{"compound": "SnZn2SeS2", "space_group": "C2/m", "method": "hybrid DFT (HSE06)", "calculated band gap Eg [eV]": 0.87}